Simulation summary

With CCSD(T)//ωB97X-D3(BJ), we obtain for the gas-phase dissociative electron attachment e⁻ + Al(EtCp) → Al⁻ + EtCp (remark: not checked against measurements) a 0 K thermochemical threshold energy of 3.52 eV.
With HSE06, we obtain for a C_Si center in alpha-quartz silica (space group P3_221, no. 154) a lowest charge state that is stable of -2 e.
With HSE06, we obtain for Ir on Al's site in α-Al2O3 (space group R-3c) (in its lowest form at each charge) (remark: the supercell may bias an open shell's anisotropy; not checked against measurements) a defect level E(+2/+1) − E_v, hydrostatic strain with ΔV/V₀ = -1.5% of 1.066 eV, a defect level E(+2/+1) − E_v, hydrostatic strain with ΔV/V₀ = +1.5% of 1.130 eV, a defect level E(+2/+1) − E_v, (001) biaxial strain of -2% of 0.983 eV, a defect level E(+2/+1) − E_v, (001) biaxial strain of +2% of 0.997 eV, a (+2/+1) charge transition level above the VBM at -1% strain under uniaxial stress along [100], most favorable defect orientation of 1.098 eV and a (+2/+1) charge transition level above the VBM at +1% strain under uniaxial stress along [100], most favorable defect orientation of 1.089 eV.
With HSE06 on r²SCAN geometries, we obtain for a Zn atom (bonded to 5 O at 1.92 to 2.13 Å) in amorphous phase of InGaZnO4 (270 K/ps quench) (no defects, quench #3) (remark: such values missed their lab check; a learned potential made the glass) a QCC C_Q for Zn-67 of -25.1 MHz.
Calculations on the reaction imidazole → C3H3N2* + H* (by C-H scission, with the H going to the surface's N) on bare (100) face of TiN (1.16 nm² surface unit cell, gas-phase pressure of 10 Pa) with transition-state theory on rev-vdW-DF2//r²SCAN+rVV10 (remark: this method missed its lab check on sticking probabilities; its electronic state is in doubt; the product can fall back, so it assumes a further step that takes 1 s; with estimated vibrations) yield a log10(net TOF / s⁻¹) at 150 °C, without competing reactions of -10.2, a log10(net TOF / s⁻¹) at 250 °C, without competing reactions of -10.7, a log10(net TOF / s⁻¹) at 350 °C, without competing reactions of -11.1 and a log10(net TOF / s⁻¹) at 450 °C, without competing reactions of -11.3.
With ωB97X-D3(BJ), we obtain for the pre-reactive complex for gas-phase ligand exchange between NbCl5 and AlH(CH3)2 to form NbHCl4 and Al(CH3)2Cl (spin multiplicity 1) an Al-Cl bond distance (bond that forms during the reaction) of 2.23 Å and an Al–Cl Mayer BO (bond made in the reaction) of 0.66.
With HSE06, we obtain for Pca2₁ HfO2 with 6.25% Mg on cation sites, compensated by vacancies on 3.12% of O sites (zero stress, single Hf30Mg2O62 SQS, single domain, axis 1 ∥ long axis, axis 3 ∥ P (fluorite reference)) (remark: not checked against measurements) an elastic stiffness constant C11 of 355 GPa, an elastic stiffness constant C22 of 395 GPa, an elastic stiffness constant C33 of 407 GPa, an elastic stiffness constant C23 of 129 GPa, an elastic stiffness constant C13 of 103 GPa and an elastic stiffness constant C12 of 135 GPa.
With r²SCAN+rVV10//rev-vdW-DF2, we obtain for the dissociation of adsorbed AlCl2 into adsorbed AlCl and Cl on Ru(0001) (remark: this method puts whole depositions too far uphill) a reaction energy with each species adsorbed separately of -0.49 eV.
Calculations on the gas-phase dissociative ionization e⁻ + SiEt4 → SiEt3 + C2H5⁺ + 2 e⁻ with r²SCAN-D4//ωB97X-D3(BJ) (remark: not checked against measurements) yield a 0 K thermochemical threshold energy of 11.69 eV.
Calculations on the loss of Cl⁻ from the loosely bound GaCl3(PH3)⁻ complex to give GaCl2(PH3) in the gas phase with ωB97M-V//ωB97X-D3(BJ) (remark: not checked against measurements) yield a dissociation energy (T = 0 K) of 2.20 eV.
With DD-RSH-CAM, we obtain for Si on F's site in rutile MgF2 (space group P42/mnm) a nearest-neighbour distance d_NN of Si (neighbour: F), charge +3 of 1.65 Å, an off-centre displacement of the Si atom at charge +3 of 1.46 Å, a nearest-neighbour distance d_NN of Si (neighbour: F), charge +2 of 1.68 Å, an off-centre displacement of the Si atom at charge +2 of 1.19 Å, a nearest-neighbour distance d_NN of Si (neighbour: F), charge +1 of 1.76 Å and an off-centre displacement of the Si atom at charge +1 of 1.12 Å.
With r²SCAN+rVV10, we obtain for a surface Ni atom (bonded to 3 Si, and to N of the adsorbate; level with the adsorbate-free surface's top heavy atom) beside intact adsorbed NO on clean NiSi(010) surface (indexed in Pnma with b as the shortest axis) (at a coverage of 0.89/nm²) (remark: the thin slab distorts; the surface is metastable, as it has a lower form; at best metastable, as a reacted form is lower) a minimum bond distance r_min(Ni–Si) of 2.24 Å, a largest bond length d(Ni–Si) of 2.29 Å and a nickel–nitrogen bond distance to the adsorbate of 1.91 Å.